Calculated properties

CaF₂ in No. 62, Rh incorporated on the Ca sublattice, 1 out of 8 | HSE06 hybrid DFT | lattice constant a: 5.950 Å | lattice constant b: 3.604 Å | lattice constant c: 7.029 Å | mean distance from the doped site to its 7 nearest neighbours: 2.296 Å | change in volume per atom: -0.072 %
LiSc₂NbO₆ in No. 146, neutral vacancy on the Nb sublattice, 40-atom cell, μi = μi(pure element) | PET-OMat-S (machine-learned potential) | formation energy: 15.53 eV
Pt4Au in I4/m, (110) surface, 13.3 Å film | r2SCAN meta-GGA | work function: 5.31 eV
CsIrS2 in P63/mmc, As substituting for S, 1 in 16 | DFT-LDA (remark: doubtful: the moment doesn't fit the electron count, so bands are partly filled on this k-mesh) | net spin moment of the cell: 0.778 μB | largest spin moment on one atom: 0.104 μB
HoRu₂Si₂ in No. 139 | r2SCAN meta-GGA | net magnetic moment: 0.81 μB per atom
HfTi₆Sn₄(101̄1) in No. 166, film 4.8 angstroms in thickness | r2SCAN meta-GGA | mean distance to the nearest neighbour: 2.636 Å | distance between the film's outermost nuclei: 2.839 Å | shortest distance between two atoms: 2.303 Å
Fe₂CoNi₅ in No. 55, neutral vacancy on the Ni sublattice (site 2 of 3), 32-atom cell, μi = μi(pure element) | SevenNet-0 (machine-learned potential) | formation energy: 1.20 eV
Rh2NiAl4 in R-3m, (11-20) surface, 10.3 Å film | DFT (PBEsol) | work function: 4.79 eV
NbRu₂RhAl₂(110) in No. 99, film 4.3 angstroms in thickness | r2SCAN+SOC (remark: doubtful: it includes the strain energy of another functional's geometry) | surface energy: 2.27 J/m²
FeCoNi₃(100) in No. 107, film 7.4 angstroms in thickness | r2SCAN meta-GGA | work function: 4.21 eV
Mo₅Al₃(001) in No. 140, film 11.1 angstroms in thickness | r2SCAN meta-GGA | calculated band gap: 0.00 eV
Co₂Ni₅Pt₃Cu₆ in No. 1 | DFT (PBEsol) | mean distance from Pt to its 12 nearest neighbours: 2.566 Å